Computed values

a collision-limit estimate on ωB97M(2)//PBE0-D3(BJ) gives the gas-phase reaction YCl2I → YCl2 + I (remark: not checked against measurements) an upper limit of log10 k∞ (k∞ in s⁻¹) at 200 °C of -24.2, an upper limit of log10 k∞ (k∞ in s⁻¹) at 300 °C of -17.2 and an upper limit of log10 k∞ (k∞ in s⁻¹) at 400 °C of -12.2. a collision-limit estimate on CCSD(T)//PBE0-D3(BJ) predicts that the gas-phase reaction CCl → C + Cl (remark: not checked against measurements) has an upper limit of log10 k∞ (k∞ in s⁻¹) at 200 °C of -27.9, an upper limit of log10 k∞ (k∞ in s⁻¹) at 300 °C of -20.4 and an upper limit of log10 k∞ (k∞ in s⁻¹) at 400 °C of -15.1. a collision-limit estimate on PBE0-D3(BJ) predicts that the gas-phase reaction ScCp2(CF3) → ScCp2 + CF3 (remark: not checked against measurements) has an upper limit of log10 k∞ (k∞ in s⁻¹) at 200 °C of -13.5, an upper limit of log10 k∞ (k∞ in s⁻¹) at 300 °C of -7.8 and an upper limit of log10 k∞ (k∞ in s⁻¹) at 400 °C of -3.9. a collision-limit estimate on ωB97M-V//PBE0-D3(BJ) predicts that the gas-phase reaction SiMe2F2 → SiMeF2 + Me (remark: not checked against measurements) has an upper limit of log10 k∞ (k∞ in s⁻¹) at 200 °C of -27.2, an upper limit of log10 k∞ (k∞ in s⁻¹) at 300 °C of -19.2 and an upper limit of log10 k∞ (k∞ in s⁻¹) at 400 °C of -13.6. a collision-limit estimate on ωB97M-V//PBE0-D3(BJ) gives the gas-phase reaction Pt(hfac)2 → Pt(hfac) + hfac (hfac: hexafluoroacetylacetonato) (remark: not checked against measurements) an upper limit of log10 k∞ (k∞ in s⁻¹) at 200 °C of -27.8, an upper limit of log10 k∞ (k∞ in s⁻¹) at 300 °C of -18.9 and an upper limit of log10 k∞ (k∞ in s⁻¹) at 400 °C of -12.7. a collision-limit estimate on PBE0-D3(BJ) gives the gas-phase reaction ZnMe2(NHMe2) → ZnMe2 + HNMe2 (remark: not checked against measurements) an upper limit of log10 k∞ (k∞ in s⁻¹) at 200 °C of 13.0. a collision-limit estimate on ωB97M-V//PBE0-D3(BJ) gives the gas-phase reaction AlMe2Cl(py) → AlMe2Cl + pyridine (py: pyridine) (remark: not checked against measurements) an upper limit of log10 k∞ (k∞ in s⁻¹) at 200 °C of 5.0, an upper limit of log10 k∞ (k∞ in s⁻¹) at 300 °C of 7.3 and an upper limit of log10 k∞ (k∞ in s⁻¹) at 400 °C of 9.0. a collision-limit estimate on PBE0-D3(BJ) predicts that the gas-phase reaction Mo(CO)5(PF3) → Mo(CO)4(PF3) + CO (remark: not checked against measurements) has an upper limit of log10 k∞ (k∞ in s⁻¹) at 200 °C of -1.8, an upper limit of log10 k∞ (k∞ in s⁻¹) at 300 °C of 1.5 and an upper limit of log10 k∞ (k∞ in s⁻¹) at 400 °C of 3.9. a collision-limit estimate on r²SCAN-D4//PBE0-D3(BJ) predicts that the gas-phase reaction RhCl2 → RhCl + Cl (remark: not checked against measurements; spin-orbit coupling is treated only roughly) has an upper limit of log10 k∞ (k∞ in s⁻¹) at 200 °C of -21.0, an upper limit of log10 k∞ (k∞ in s⁻¹) at 300 °C of -14.5 and an upper limit of log10 k∞ (k∞ in s⁻¹) at 400 °C of -9.8. a collision-limit estimate on PBE0-D3(BJ) predicts that the gas-phase reaction GaH2(SH) → GaH2 + SH (remark: not checked against measurements) has an upper limit of log10 k∞ (k∞ in s⁻¹) at 200 °C of -23.0, an upper limit of log10 k∞ (k∞ in s⁻¹) at 300 °C of -16.0 and an upper limit of log10 k∞ (k∞ in s⁻¹) at 400 °C of -11.1. a collision-limit estimate on ωB97M(2)//PBE0-D3(BJ) predicts that the gas-phase reaction Sn(iPr-amd)2 → Sn(iPr-amd) + iPr-amd (iPr-amd: N,N'-diisopropylacetamidinato) (remark: not checked against measurements) has an upper limit of log10 k∞ (k∞ in s⁻¹) at 200 °C of -11.9, an upper limit of log10 k∞ (k∞ in s⁻¹) at 300 °C of -5.9 and an upper limit of log10 k∞ (k∞ in s⁻¹) at 400 °C of -1.7. a collision-limit estimate on ωB97M(2)//PBE0-D3(BJ) predicts that the gas-phase reaction [Ti(OH)4]2 → 2 Ti(OH)4 (remark: not checked against measurements) has an upper limit of log10 k∞ (k∞ in s⁻¹) at 200 °C of 9.4, an upper limit of log10 k∞ (k∞ in s⁻¹) at 300 °C of 11.2 and an upper limit of log10 k∞ (k∞ in s⁻¹) at 400 °C of 12.5. a collision-limit estimate on ωB97M(2)//PBE0-D3(BJ) gives the gas-phase reaction Hf(NMe2)3(NiPr2) → Hf(NMe2)3 + NiPr2 (remark: not checked against measurements) an upper limit of log10 k∞ (k∞ in s⁻¹) at 200 °C of -23.9, an upper limit of log10 k∞ (k∞ in s⁻¹) at 300 °C of -16.2 and an upper limit of log10 k∞ (k∞ in s⁻¹) at 400 °C of -10.7. a collision-limit estimate on ωB97M-V//PBE0-D3(BJ) predicts that the gas-phase reaction Mo(NtBu)2Et2 → Mo(NtBu)2Et + Et (remark: not checked against measurements) has an upper limit of log10 k∞ (k∞ in s⁻¹) at 200 °C of -8.2, an upper limit of log10 k∞ (k∞ in s⁻¹) at 300 °C of -3.2 and an upper limit of log10 k∞ (k∞ in s⁻¹) at 400 °C of 0.3. a collision-limit estimate on r²SCAN-D4//PBE0-D3(BJ) gives the gas-phase reaction AlF3(NMe3) → AlF3 + NMe3 (remark: not checked against measurements) an upper limit of log10 k∞ (k∞ in s⁻¹) at 200 °C of -2.8, an upper limit of log10 k∞ (k∞ in s⁻¹) at 300 °C of 0.9 and an upper limit of log10 k∞ (k∞ in s⁻¹) at 400 °C of 3.4. a collision-limit estimate on ωB97M(2)//PBE0-D3(BJ) predicts that the gas-phase reaction CFCl3 → CFCl2 + Cl (remark: not checked against measurements) has an upper limit of log10 k∞ (k∞ in s⁻¹) at 200 °C of -16.9, an upper limit of log10 k∞ (k∞ in s⁻¹) at 300 °C of -10.8 and an upper limit of log10 k∞ (k∞ in s⁻¹) at 400 °C of -6.6. a collision-limit estimate on CCSD(T)//PBE0-D3(BJ) gives the gas-phase reaction [GaMe2(OiPr)]2 → 2 GaMe2(OiPr) (remark: not checked against measurements) an upper limit of log10 k∞ (k∞ in s⁻¹) at 200 °C of -0.7, an upper limit of log10 k∞ (k∞ in s⁻¹) at 300 °C of 3.0 and an upper limit of log10 k∞ (k∞ in s⁻¹) at 400 °C of 5.6. a collision-limit estimate on ωB97M-V//PBE0-D3(BJ) gives the gas-phase reaction Ti(NMe2)3(hmds) → Ti(NMe2)3 + hmds (hmds: bis(trimethylsilyl)amido) (remark: not checked against measurements) an upper limit of log10 k∞ (k∞ in s⁻¹) at 200 °C of -22.6, an upper limit of log10 k∞ (k∞ in s⁻¹) at 300 °C of -14.9 and an upper limit of log10 k∞ (k∞ in s⁻¹) at 400 °C of -9.5. a collision-limit estimate on CCSD(T)//PBE0-D3(BJ) gives the gas-phase reaction WF5(NCO) → WF5 + NCO (remark: not checked against measurements) an upper limit of log10 k∞ (k∞ in s⁻¹) at 200 °C of -19.6, an upper limit of log10 k∞ (k∞ in s⁻¹) at 300 °C of -12.7 and an upper limit of log10 k∞ (k∞ in s⁻¹) at 400 °C of -7.9. a collision-limit estimate on r²SCAN-D4//PBE0-D3(BJ) predicts that the gas-phase reaction InF3(py) → InF3 + pyridine (py: pyridine) (remark: not checked against measurements) has an upper limit of log10 k∞ (k∞ in s⁻¹) at 200 °C of 0.1, an upper limit of log10 k∞ (k∞ in s⁻¹) at 300 °C of 3.1 and an upper limit of log10 k∞ (k∞ in s⁻¹) at 400 °C of 5.2. a collision-limit estimate on CCSD(T)//PBE0-D3(BJ) gives the gas-phase reaction La(NCO)3 → La(NCO)2 + NCO (remark: not checked against measurements) an upper limit of log10 k∞ (k∞ in s⁻¹) at 200 °C of -37.1, an upper limit of log10 k∞ (k∞ in s⁻¹) at 300 °C of -27.4 and an upper limit of log10 k∞ (k∞ in s⁻¹) at 400 °C of -20.6. a collision-limit estimate on ωB97M-V//PBE0-D3(BJ) gives the gas-phase reaction Si(NMe2)4 → Si(NMe2)3 + NMe2 (remark: not checked against measurements) an upper limit of log10 k∞ (k∞ in s⁻¹) at 200 °C of -25.0, an upper limit of log10 k∞ (k∞ in s⁻¹) at 300 °C of -16.9 and an upper limit of log10 k∞ (k∞ in s⁻¹) at 400 °C of -11.3. a collision-limit estimate on ωB97M-V//PBE0-D3(BJ) predicts that the gas-phase reaction BMe2(OiPr) → BMe(OiPr) + Me (remark: not checked against measurements) has an upper limit of log10 k∞ (k∞ in s⁻¹) at 200 °C of -29.3, an upper limit of log10 k∞ (k∞ in s⁻¹) at 300 °C of -20.9 and an upper limit of log10 k∞ (k∞ in s⁻¹) at 400 °C of -15.1. a collision-limit estimate on CCSD(T)//PBE0-D3(BJ) gives the gas-phase reaction [GaMe2I]2 → 2 GaMe2I (remark: not checked against measurements) an upper limit of log10 k∞ (k∞ in s⁻¹) at 200 °C of 8.3, an upper limit of log10 k∞ (k∞ in s⁻¹) at 300 °C of 10.1 and an upper limit of log10 k∞ (k∞ in s⁻¹) at 400 °C of 11.4. a collision-limit estimate on ωB97M(2)//PBE0-D3(BJ) predicts that the gas-phase reaction HfCl3(NHiPr) → HfCl3 + NHiPr (remark: not checked against measurements) has an upper limit of log10 k∞ (k∞ in s⁻¹) at 200 °C of -28.5, an upper limit of log10 k∞ (k∞ in s⁻¹) at 300 °C of -20.1 and an upper limit of log10 k∞ (k∞ in s⁻¹) at 400 °C of -14.2. a collision-limit estimate on ωB97M-V//PBE0-D3(BJ) predicts that the gas-phase reaction TaF5(NH3) → TaF5 + NH3 (remark: not checked against measurements) has an upper limit of log10 k∞ (k∞ in s⁻¹) at 200 °C of 3.2, an upper limit of log10 k∞ (k∞ in s⁻¹) at 300 °C of 5.6 and an upper limit of log10 k∞ (k∞ in s⁻¹) at 400 °C of 7.3. a collision-limit estimate on ωB97M-V//PBE0-D3(BJ) predicts that the gas-phase reaction ZnMe2(NMe3) → ZnMe2 + NMe3 (remark: not checked against measurements) has an upper limit of log10 k∞ (k∞ in s⁻¹) at 200 °C of 12.9. a collision-limit estimate on ωB97M(2)//PBE0-D3(BJ) predicts that the gas-phase reaction TeCl(NHMe) → TeCl + NHMe (remark: not checked against measurements; spin-orbit coupling is treated only roughly) has an upper limit of log10 k∞ (k∞ in s⁻¹) at 200 °C of -6.6, an upper limit of log10 k∞ (k∞ in s⁻¹) at 300 °C of -2.4 and an upper limit of log10 k∞ (k∞ in s⁻¹) at 400 °C of 0.6. a collision-limit estimate on CCSD(T)//PBE0-D3(BJ) gives the gas-phase reaction LaCl2(NiPr2) → LaCl2 + NiPr2 (remark: not checked against measurements) an upper limit of log10 k∞ (k∞ in s⁻¹) at 200 °C of -21.9, an upper limit of log10 k∞ (k∞ in s⁻¹) at 300 °C of -14.6 and an upper limit of log10 k∞ (k∞ in s⁻¹) at 400 °C of -9.5. a collision-limit estimate on ωB97M-V//PBE0-D3(BJ) predicts that the gas-phase reaction GaBr3(NHMe2) → GaBr3 + HNMe2 (remark: not checked against measurements) has an upper limit of log10 k∞ (k∞ in s⁻¹) at 200 °C of 2.2, an upper limit of log10 k∞ (k∞ in s⁻¹) at 300 °C of 5.1 and an upper limit of log10 k∞ (k∞ in s⁻¹) at 400 °C of 7.1. a collision-limit estimate on CCSD(T)//PBE0-D3(BJ) gives the gas-phase reaction Zr(NHtBu)(OMe)3 → Zr(OMe)3 + NHtBu (remark: not checked against measurements) an upper limit of log10 k∞ (k∞ in s⁻¹) at 200 °C of -22.6, an upper limit of log10 k∞ (k∞ in s⁻¹) at 300 °C of -15.0 and an upper limit of log10 k∞ (k∞ in s⁻¹) at 400 °C of -9.7. a collision-limit estimate on PBE0-D3(BJ) predicts that the gas-phase reaction AlMe2(CH2SiMe3) → AlMe2 + CH2SiMe3 (remark: not checked against measurements) has an upper limit of log10 k∞ (k∞ in s⁻¹) at 200 °C of -17.7, an upper limit of log10 k∞ (k∞ in s⁻¹) at 300 °C of -11.2 and an upper limit of log10 k∞ (k∞ in s⁻¹) at 400 °C of -6.5.